Computed values

formula & symmetry & theory & result \\
\hline
Rh$_{2}$Ga & P6$_{3}$/mmc & r2SCAN meta-GGA & nearest neighbours (Rh–Ga) 2.48 Å; nearest neighbours (Rh–Rh) 2.60 Å \\
CdCoBr$_{4}$ & C222$_{1}$ & r²SCAN+U+rVV10 & nearest neighbours (Co–Br) 2.42 Å; nearest neighbours (Cd–Br) 2.59 Å \\
TlNiNpS$_{3}$ & P2$_{1}$/m & r2SCAN meta-GGA & nearest neighbours (Ni–S) 2.26 Å; nearest neighbours (Np–S) 2.66 Å; nearest neighbours (Tl–S) 3.23 Å \\
Ta$_{2}$VC$_{2}$ & R$\bar{3}$m & r2SCAN meta-GGA & nearest neighbours (Ta–C) 2.14 Å; nearest neighbours (V–C) 2.14 Å \\
Cs$_{3}$TlMg$_{2}$Cl$_{9}$ & P$\bar{3}$m1 & r²SCAN+rVV10 & nearest neighbours (Mg–Cl) 2.50 Å; nearest neighbours (Tl–Cl) 2.76 Å; nearest neighbours (Cs–Cl) 3.65 Å \\
ErAl$_{3}$ & R$\bar{3}$m & r2SCAN meta-GGA & nearest neighbours (Al–Al) 2.72 Å; nearest neighbours (Er–Al) 2.94 Å \\
Nb$_{4}$ZnC$_{2}$As & P$\bar{6}$m2 & r2SCAN meta-GGA & nearest neighbours (Nb–C) 2.18 Å; nearest neighbours (Nb–As) 2.64 Å; nearest neighbours (Nb–Zn) 2.84 Å \\
Ni$_{2}$CrS$_{4}$ & Imma & r2SCAN meta-GGA & nearest neighbours (Ni–S) 2.18 Å; nearest neighbours (Cr–S) 2.36 Å \\
Pd$_{8}$P$_{2}$Te & C2/m & r2SCAN meta-GGA & nearest neighbours (Pd–P) 2.31 Å; nearest neighbours (Pd–Te) 2.74 Å \\
Ho$_{2}$Ni$_{2}$Sn & P4/mbm & r2SCAN meta-GGA & nearest neighbours (Ni–Ni) 2.47 Å; nearest neighbours (Ho–Ni) 2.79 Å; nearest neighbours (Ni–Sn) 2.90 Å \\
gamma-PbGe$_{4}$O$_{9}$ & - & r2SCAN meta-GGA & nearest neighbours (Ge–O) 1.73 Å; nearest neighbours (Pb–O) 2.46 Å \\
Ga$_{5}$Sn & Immm & r2SCAN meta-GGA & nearest neighbours (Ga–Ga) 2.71 Å; nearest neighbours (Ga–Sn) 2.77 Å \\